triclinic C$_{12}$H$_{16}$OSe$_2$ (space group P$\bar{1}$, no. 2) by r2SCAN+SOC → spin splitting ΔE$_{VB}$ 0.00 meV, α (VB spin splitting) 0.00 eV Å, spin splitting of the conduction band 0.00 meV, spin-splitting coefficient α$_{CB}$ 0.00 eV Å